We ran HLE17 on YbBiO4 (I41/amd) (on the lattice of YbVO4) (remark: 4f levels left out) and found that its hole effective mass m$_{h}$* harmonically averaged over directions is 0.455 mₑ.